Simulation summary

r²SCAN+rVV10 gives a free-standing (101) film of 8 cation layers cut from polar orthorhombic (Pca21) ZrO2 (polar axis c, at +3% biaxial strain, bare) (remark: not checked against measurements; it may have no barrier to the lower form; only metastable) a mean bond length in cation layer 1 (counted from the polarization's positive face) of 2.050 Å, a mean bond length in cation layer 2 (counted from the polarization's positive face) of 2.140 Å, a mean bond length in cation layer 3 (counted from the polarization's positive face) of 2.141 Å, a mean bond length in cation layer 4 (counted from the polarization's positive face) of 2.130 Å, a mean bond length in cation layer 5 (counted from the polarization's positive face) of 2.163 Å and a mean bond length in cation layer 6 (counted from the polarization's positive face) of 2.161 Å. HISS predicts that an interstitial H2 molecule in amorphous InGaZnO4 (cooled at 3 K/ps) (mean over sites beside voids) (remark: a learned potential made the glass; not checked against measurements) has a lowest single-hop barrier (charge 0, from H2 to one H on metal and a hydroxyl) of 0.68 eV and a lowest single-hop barrier (charge 0, H2 moves to another place) of 0.83 eV. optB88-vdW//PBE0-D3(BJ) predicts that the gas-phase reaction CH3CHNH → CH3CN + H2 (remark: not checked against measurements) has a reaction enthalpy at 298 K of 32.9 kJ/mol. r²SCAN ΔSCF on r²SCAN+rVV10 geometries gives a C atom (in C2H4O; bonded to H, O and C, and to O of the surface) of reacted MeCHO (inserted into a surface Si-O bond) on dried amorphous SiO2, with strained, exposed Si and 1.4 free OH per nm² (coverage 0.69 per nm²) (remark: not checked against measurements; one small patch, and a learned potential made the glass; the surface is metastable, as it has a lower form; other products may be lower) a core-level C 1s binding-energy shift (relative to C bonded to H, O and C in gaseous MeCHO) of -0.14 eV, an initial-state part of the C 1s shift (relative to C bonded to H, O and C in gaseous MeCHO) of 1.29 eV and a final-state (screening) part of the C 1s shift (relative to C bonded to H, O and C in gaseous MeCHO) of -1.43 eV. r²SCAN ΔSCF on r²SCAN+rVV10 geometries predicts that a surface Ti atom (bonded to 2 O and 3 N, and to O of the adsorbate; 1.1 Å below the adsorbate-free surface's top heavy atom; one of 2 alike) beside adsorbed atomic O on (111) surface of TiN with a full oxygen overlayer where the next nitrogen layer would lie and hydrogen on every third oxygen atom (coverage 1.08 per nm²) (remark: its lab check passed, but had no case like this; an idealized termination; its calibration, in a metal, may not carry over; a bond of the surface opens) has a core-level Ti 2p3/2 binding energy (from the Fermi level, calibrated to one measured line) of 455.15 eV. r²SCAN+rVV10 gives the reaction P=O + H2O → P(OH)-OH of one molecule with one P=O bond in borophosphosilicate glass (Si$_{28}$B$_{6}$P$_{4}$O$_{75}$, B:P:Si = 3:2:14) (at one 1.45 Å bond picked as typical, with the attacked P bonded to O at 1.45, O at 1.57, O at 1.57 and O at 1.58 Å, and the double bond's O to P at 1.45 Å, the 1st of 2 such) (remark: the glass is a bond-switching model) a zero-point correction to the transition-state energy (relative to the free gas and the empty glass) of 0.01 eV and a zero-point correction to the reaction energy (from the free gas and the empty glass) of 0.15 eV. RPBE ΔSCF on r²SCAN+rVV10 geometries predicts that a Si atom (bonded to N and 3 C) of intact adsorbed SiMe3(NMe2) on bare Ru(0001) (coverage 0.99 per nm²) (remark: its lab check passed, but had no case like this; the hole is probably overscreened in this small cell) has a core-level Si 2p3/2 binding energy (from the Fermi level, calibrated to one measured line) of 101.09 eV. r2SCAN gives hydrogen at an interstitial site neighboring substitutional scandium on the hafnium site in monoclinic hafnium dioxide (charge 0, C1 symmetry, atom: the defect's H, with 1 O and 1 Sc as neighbours) an on-site force constant (stiffest axis, with all other atoms held) of 39.2 eV/Å², an on-site force constant (middle axis, with all other atoms held) of 3.21 eV/Å², an on-site force constant (softest axis, with all other atoms held) of 2.52 eV/Å² and a harmonic zero-point energy with H less that with D of 89 meV. r²SCAN + a Boltzmann size-effect model predicts that CrB-type HfAl ((111) top surface, current along [10-1], single crystal with fully diffuse surfaces) (remark: not checked against measurements; its bulk resistivity comes from a calculation that missed its lab check) has a thin-film resistivity at 295 K (5 nm thick) of 50.8 μΩ cm, a thin-film resistivity at 295 K (10 nm thick) of 39.2 μΩ cm and a thin-film resistivity at 295 K (20 nm thick) of 33.4 μΩ cm. RPBE//rev-vdW-DF2 predicts that the reaction 3 Al(CH3CH(CH2)CH3)3(g) + 1/3 [CuCl]3(g) → CuAl2(s) + Al(CH3CH(CH2)CH3)2Cl(g) + 7 CH3C(CH2)CH3(g) + 7/2 H2(g) (remark: this method missed its lab check, putting depositions too far uphill) has an electronic reaction energy of 1.55 eV, a reaction free energy with each gas at 1 bar (200 °C) of -5.18 eV, a reaction free energy with each gas at 1 bar (300 °C) of -6.38 eV and a reaction free energy with each gas at 1 bar (400 °C) of -7.58 eV. r2SCAN gives an In atom (bonded to 6 O at 2.10 to 2.36 Å) in amorphous indium gallium oxide with an atomic In:Ga ratio of 1:1 (defect-free, quenched sample 4) (remark: such values missed their lab check, which had only other elements; a learned potential made the glass) a quadrupole coupling C_Q of ¹¹⁵In of -179 MHz and a field-gradient asymmetry η of 0.29. r²SCAN-D4//PBE0-D3(BJ) predicts that the gas-phase reaction GeCl3(NCO) → GeCl3 + NCO (remark: not checked against measurements) has a bond dissociation enthalpy at 298 K of 357.8 kJ/mol.